Within RPBE//rev-vdW-DF2, the dissociation of adsorbed (CH3)2NNH2 into adsorbed CH3N(CH2)NH2 and H on Rh(111) with 1.9 preadsorbed Cp ligands per nm² (1.57 nm² surface supercell) (remark: the clean surface's cell may differ in width) is found to have an energy of the transition state less that on the clean surface, both relative to the gas of 0.58 eV.
the reaction Ru(cymene)(tmm)* + O* → Ru(cymene)* + CH2C(CH2)CH2O* on Ru(0001) precovered with 5.0 O per nm² (1.59 nm² cell, cymene: p-cymene, tmm: trimethylenemethane) was studied in optB88-vdW//rev-vdW-DF2 (remark: the same calculation in rev-vdW-DF2 missed its lab check on clean surfaces' barriers; the clean surface's value is doubtful; DFT didn't follow the whole path; the clean surface's cell may differ in width; it binds differently on the clean surface), where its energy of the transition state less that on the clean surface, both relative to the gas equals -0.31 eV.
Within RPBE//rev-vdW-DF2, the elementary step SiH3CH3* → CH3* + SiH3* on CoSi(100) (Co/Si termination) precovered with 3.4 CH2CHCH2 per nm² (1.17 nm² surface supercell) (remark: the layer rearranges into a higher form than its reference, and a lower one may exist; the clean surface's value is doubtful) is found to have an energy of the transition state less that on the clean surface, both relative to the gas of 1.47 eV.
the reaction Pt(CH3)3(Cp)* → Pt(cyclo[CCHCHCHCH])(CH3)3* + H* on Si-terminated PtSi(011) (axes b < a < c) precovered with 5.7 Cl per nm² (1.58 nm² surface supercell) was studied in r²SCAN+rVV10//rev-vdW-DF2 (remark: the same calculation in rev-vdW-DF2 missed its lab check on clean surfaces' barriers; the surface itself rearranges; the layer rearranges into a higher form than its reference, and a lower one may exist; it binds differently on the clean surface), where its energy of the transition state less that on the clean surface, both relative to the gas equals 1.26 eV.